## orthorhombic Ti$_{3}$GaC (Cmcm), [001] axis strained uniaxially by -2.4%
r²SCAN results
atomic volume: 14 Å3/atom

## rhombohedral CdHg$_{4}$SeTe$_{4}$ (R3m), biaxial ε$_{∥}$ = +3%, (11$\bar{2}$0) plane
SOGGA11 results
atomic volume: 39 Å3/atom

## triclinic Ba$_{3}$SrHf$_{2}$Se$_{4}$S$_{4}$ (P1)
MACE-MPA-0 (machine-learned potential) results
atomic volume: 33 Å3/atom

## tetragonal Be$_{2}$CdHgSe$_{4}$ (I$\bar{4}$)
r²SCAN results
atomic volume: 22 Å3/atom